| Compound | Space group | Case | Functional | Remark | Result |
|---|---|---|---|---|---|
| CoSi2 (fluorite, C1), Σ11 (113)[1-10] symmetric tilt GB, S on Co site | - | area per solute atom of 0.94 nm² | PBEsol | not checked against measurements; the solute relaxes over 1 Å off that site | energy change on moving the solute from a substitutional site in bulk CoSi2 to the most stable segregation site -0.74 eV |
| In-Ga-Zn oxide (amorphous, 3:1:2 metal atomic ratio) | - | O atom (bonded to 1 In and 2 Zn; 3.49 Å from the defect) at an O vacancy holding one H (charge +1; as H on metal; the missing O was bonded to 3 In and 1 Ga; nearest metals In at 2.0 Å, In at 2.2 Å, In at 2.3 Å, Ga at 2.8 Å and Zn at 3.2 Å) | LAK on r2SCAN geometries | such values missed their lab check; a learned potential made the glass | ¹⁷O quadrupolar coupling constant C_Q 3.94 MHz |
| N substituting for one Si atom at a depth of 4.4 Å in Si-terminated tetragonal MoSi2(112) | - | nitrogen relaxes away from the ideal site | RPBE on rescaled rev-vdW-DF2 geometries | the same calculation in rev-vdW-DF2 missed its lab check on pure metals | energy change on replacing one silicon atom with nitrogen drawn from gaseous NH3 less 3/2 H2, the removed atom going to solid silicon 4.34 eV |
| La3Ni4Si4 | Immm | r2SCAN structure, axes a < b < c | r2SCAN+SOC | - | G/A (ballistic) across (111) 0.504 ×10¹⁵ S/m² |
| near-interfacial V_O in an amorphous Al2O3/InGa3Zn2O8 bilayer, both layers amorphous | - | 1.3 Å into the amorphous Al2O3 from interface 2, total charge 0, reaction: the O vacancy + H2 → 2 H on its cations | HISS | one path at one site in one model; not checked against measurements | energy change from the isolated neutral site and gaseous H2 to the initial state 1.10 eV; relative energy of the transition state (zero: separated neutral site and H2 gas molecule) 1.47 eV; EFS − E(site⁰) − E(H2, gas) -0.52 eV |
| pristine ruthenium (0001) substrate | - | Cl atom (bonded to 3 Ru of the surface; one of 2 alike) of reacted InCl3 (split into ClIn (on Ru) and 2 × Cl (on Ru)), areal coverage of 0.99 per square nanometer | PBEsol ΔSCF on r2SCAN+rVV10 geometries | its lab check passed, but had no case like this; other products may be lower | binding energy Eb of the chlorine 2p3/2 level with respect to the Fermi energy after calibration to one experimental line 198.97 eV |
| Si-Si bond oxidation in an aqueous medium with HO2⁻ as the oxidant (silicon represented by a SiH2(OH)-SiH3 cluster) | - | multistep oxidation in 1 M etchant with 3 extra explicit solvent waters | ωB97M-V/C-PCM//B3LYP-D4 | this method missed its lab check | free energy of activation ΔG_act (25 °C, max. rise from reactants or any prior minimum) 24.5 kJ/mol; common logarithm of the transition-state theory (TST) rate per bond per second in 1 molar etchant at 25 °C 8.5 |
| gaseous HfCl3(OAc) | - | name: (acetato)trichlorohafnium | ωB97X-D3(BJ) | - | ZPE 1.506 eV |
| rutile TiO2 with 2 Y_Ti and 1 V_O per 8-f.u. cell | - | lowest arrangement found, (110) film clamped to the lattice of SnO2, space group Imm2, the ideal rutile cell's axes a ≤ b, single domain at 0 K and fixed strain | r2SCAN+rVV10 with PBEsol's Born charges and ε∞ | this method missed its lab check; for one orientation of the dopants; undoped rutile TiO2 comes out much too soft | out-of-plane dielectric constant between fields of ±1 MV/cm 13.8; P_ind normal to the film (E = 1 MV/cm) 1.13 μC cm⁻²; stored energy density U (E = 1 MV/cm, out of plane) 0.57 J/cm³ |
| amorphous In-Ga-Zn oxide (In:Ga:Zn = 1:3:6) | - | Zn atom (bonded to 4 O; 2.75 Å from the defect) at interstitial H (charge -1; as a hydroxyl; nearest metals Zn at 2.4 Å, Zn at 2.4 Å, In at 2.6 Å, Zn at 2.7 Å and Zn at 2.7 Å) | HSE06 on r2SCAN geometries | such values missed their lab check; a learned potential made the glass; metals trap two of the electrons, and in HSE06 such forms are almost never as stable as charge +1 | ⁶⁷Zn quadrupole coupling C_Q (eQV_zz/h) 25.6 MHz |
| CH3C(C)CH3 adsorbed on Si-terminated Mo5Si3(110) | - | - | optB88-vdW//rev-vdW-DF2 | the same calculation in rev-vdW-DF2 missed its lab check | ΔE_form (ref. CH4(g) and H2(g)) 2.85 eV |
| adsorbed AlH(CH3)Cl on Al/Ni-terminated NiAl(110) | - | - | RPBE//rev-vdW-DF2 | the same calculation in rev-vdW-DF2 missed its lab check on binding energies | harmonic ΔG_ads at 200 °C, 10 Pa 0.13 eV; harmonic ΔG_ads at 300 °C, 10 Pa 0.39 eV; harmonic ΔG_ads at 400 °C, 10 Pa 0.65 eV |
| clean (110) surface of tungsten | - | Mo(CO)6 adsorbed on a full inhibitor layer of octylphosphonic acid (bound by OctPO3H2 → PC8H18O3* + ½ H2; 5.4 per nm²), cell footprint 1.48 nm² | rev-vdW-DF2//r2SCAN+rVV10 | not checked against measurements | adsorption energy of the intact molecule, negative when bound -0.47 eV |
| B-Ta2O5 | C2/c, #15 | Ta-site Y | DD-RSH-CAM | - | shortest Y–O separation, defect charge 0 2.07 angstrom; magnitude of the Y displacement from its lattice site for defect charge 0 0.33 angstrom; shortest Y–O separation, defect charge -1 2.11 angstrom; magnitude of the Y displacement from its lattice site for defect charge -1 0.18 angstrom; shortest Y–O separation, defect charge -2 2.09 angstrom; magnitude of the Y displacement from its lattice site for defect charge -2 0.09 angstrom |
| beta-Si3N4 | - | Si-site vanadium, growth conditions chosen to minimise the dopant's formation energy, chemical potentials of -1.68 eV (V) and -1.6 eV (Si) referenced to the elements | r2SCAN with HSE06 band edges | an unsure finite-size correction; not checked against measurements | formation energy in the -3 charge state with the Fermi level at the valence band maximum 16.14 eV |
| the gas-phase dissociative ionization e⁻ + SeOF2 → SeOF⁺ + F + 2 e⁻ | - | - | ωB97M-V//ωB97X-D3(BJ) | not checked against measurements | thermochemical threshold at 0 K 13.57 eV |
| In-Ga-Zn oxide (amorphous, 1:3:2 metal atomic ratio) | - | O atom (bonded to 2 Ga and 1 Zn; 3.79 Å from the defect) at interstitial H (charge -1; as a hydroxyl; nearest metals Zn at 2.2 Å, Ga at 2.5 Å, Ga at 2.7 Å, In at 2.8 Å and Ga at 3.0 Å) | r²SCAN | such values missed their lab check; a learned potential made the glass; it may ionize in a larger cell; metals trap two of the electrons, and in HSE06 such forms are almost never as stable as charge +1; includes a lasting rearrangement of the glass | ¹⁷O quadrupolar coupling constant C_Q 4.88 MHz; asymmetry ηQ of the quadrupole coupling tensor 0.70 |
| Mo(110), with half a layer of O in threefold hollows (2×1) | - | reaction RuO4 → RuO3* + O*, 1.12 nm² cell | optB88-vdW//r2SCAN+rVV10 | not checked against measurements; other bonds change too | reaction energy from the separated reactants to the adsorbed products -6.10 eV |
| coherent Pt/MgO(100) film-substrate system, with Pt strained to the bare substrate | - | - | rev-vdW-DF2 | the same calculation in r2SCAN+rVV10 missed its lab check on wetting | differential formation energy per atom of monolayer 1, unstrained bulk metal reference (wetting if negative) 2.08 eV; film growth energy per atom for monolayer 2, referenced to the relaxed bulk metal -0.03 eV; film growth energy per atom for monolayer 3, referenced to the relaxed bulk metal 0.04 eV; γ(1 ML/substrate) − γ(bare substrate), with μ_metal = E_bulk 3.78 J m⁻² |
| 2-atom Pd cluster on bare NiSi(010), in the setting Pnma, whose b is the shortest axis | - | lowest-energy structure found, surface reactions included | RPBE | the same calculation in r2SCAN+rVV10 missed its lab check; may include a change of the surface itself; it reacts with the surface, and a lower structure may well be missing; the thin slab distorts; the surface is metastable, as it has a lower form | Eb = [n E_adatom/slab − E_cluster/slab − (n − 1) E_slab]/n 0.01 eV; per-atom atomisation energy of the adsorbed cluster into gas-phase atoms, leaving the clean slab 4.04 eV |
| adsorbed NH3 on a bare monoclinic ZrO2 (-111) surface | - | intact molecule, surface coverage 0.75 nm^-2 | ωB97M-V//r2SCAN+rVV10 | - | Ead (negative values indicate attraction to the surface) -1.34 eV |
| CH3CH2CH2CH3(a) → CH3CH2CH2CH2(a) + H(a) on CoSi(100)-Co/Si | - | - | rev-vdW-DF2 | this method missed its lab check; the barrier may be too low, as DFT didn't follow the whole path | intrinsic activation energy of the surface step, from the adsorbed reactant 0.77 eV; ETS relative to the gas-phase reactant 0.21 eV |
| monoclinic (P21/c) ZrO2 with Cr on 6.25% of the cation sites and compensating vacancies on 1.56% of the O sites | - | stress-free, one quasi-random Zr30Cr2O63 cell | r2SCAN+rVV10 | - | average transverse effective charge Z*T of Cr 3.40 e; average transverse effective charge Z*T of Zr 5.28 e; average transverse effective charge Z*T of O -2.62 e |
| vacancy-compensated Bi-doped Pca2₁ Hf0.5Zr0.5O2, Bi on 18.8% of cation sites and vacancies on 4.69% of O sites | - | zero stress, single Hf13Zr13Bi6O61 SQS, single domain, axis 1 ∥ long axis, axis 3 ∥ P (fluorite reference) | r2SCAN+rVV10 | not checked against measurements; uncertain, as one strain is very soft | piezoelectric charge constant d33 2.6 pm/V; piezoelectric charge constant d31 1.0 pm/V; piezoelectric charge constant d32 -7.5 pm/V; piezoelectric charge constant d15 -0.2 pm/V; piezoelectric charge constant d24 9.9 pm/V |
| the aqueous cleavage of the Ta-N bond of TaO(OH)2-NHTaO(OH)2 (a cluster model of the oxidised surface of a nitride of Ta) by water | - | 3 further explicit waters, in pure water, hydrolysis | ωB97M-V/C-PCM//B3LYP-D4 | this method missed its lab check; includes the metal's uptake of water; the metal may hold too few waters; forms with a further bridge, which can be much lower, were left out | G_rel of the reactant complex (RC) at 25 °C, with the infinitely separated reactants set to zero -137.2 kJ/mol; Gibbs free energy of activation for Ta–N bond cleavage at 25 °C relative to the separated reactants -86.2 kJ/mol; Gibbs free energy of the product complex relative to the separated reactants at 25 °C -133.9 kJ/mol |
| gas-phase reaction CuCl → Cu + Cl | - | - | a collision-limit estimate on PBE0-D3(BJ) with Lindemann falloff | not checked against measurements | log10 of the upper-bound rate coefficient in s⁻¹ (300 °C, 100 Pa N2 buffer gas) -25.5 |
| cubic In2O3 | - | O-site Cl, charge state +1 | r²SCAN | - | Bader charge on a single In atom at 2.4 Å from the defect centre 1.89 e; In Bader charge averaged over 2 atoms located 2.5 Å from the center of the defect 1.90 e; Bader charge on a single In atom at 2.6 Å from the defect centre 1.90 e; Bader charge on a single O atom at 2.7 Å from the defect centre -1.28 e; Bader charge on a single O atom at 2.8 Å from the defect centre -1.28 e; Bader charge on a single O atom at 2.9 Å from the defect centre -1.28 e |
| clean Si(001)-2×1 | - | reaction SiH4(g) → SiH3* + H* (dissociative adsorption) at the two atoms of one dimer (bare Ge and bare Ge), 2.36 nm² cell | r2SCAN+rVV10 | - | d(Si–Ge) at the TS (bond formed) 2.74 angstrom; d(H–Ge) at the TS (bond formed) 1.66 angstrom; R(Si-H) in the transition-state geometry, bond broken 1.78 angstrom; lower bound on the TS imaginary frequency 267 cm-1 |
| electron-impact fragmentation of GeF2Cl2 gas into the cation GeF2Cl⁺ and the atomic anion Cl⁻ | - | - | B2GP-PLYP-D3(BJ)//ωB97X-D3(BJ) | not checked against measurements | thermochemical threshold at 0 K 9.78 eV |
| adsorbate-free Si(001)-(2x1) | - | band of the bend of GeH bonded to three Si (2 modes per cell) at the reacting site after the step SiH4(g) → SiH3* + H* (at neighbouring atoms of two dimers in one row (bare Ge and bare Ge)), cell covering 2.4 square nanometres | r2SCAN+rVV10 | not checked against measurements; this method's intensities are noisy on Si and Ge, and weak ones by twofold or more; the product may have lower forms | infrared intensity per cell for polarization perpendicular to the surface 0.4 km/mol |
| otherwise H-passivated 4H-SiC(0001) surface with bilayer-high steps | - | reaction PH3(g) → PH2* + H* (dissociative adsorption; PH2 goes to the Si atom and H to the C atom) at an atom of a step's edge and the lower terrace's nearest (bare C and bare Si), cell cross-section 2.62 nm² parallel to the surface | r2SCAN+rVV10 | - | d(P–Si) at the TS (bond formed) 2.38 angstrom; d(H–C) at the TS (bond formed) 2.40 angstrom; R(P-H) in the transition-state geometry, bond broken 1.41 angstrom; lower bound on the TS imaginary frequency 362 cm-1 |
| clean α-Al2O3(0001) | - | surface O atom (bonded to 5 Al; 2.1 Å below the adsorbate-free surface's top heavy atom; one of 3 alike) beside the adsorbed product of the step SiMe3Cl → SiMe3* + Cl*, areal coverage of 0.73 per square nanometer | r2SCAN+rVV10 | the product may have lower forms | smallest bonded O–Al distance 1.87 angstrom; longest O–Al bond length 2.22 angstrom |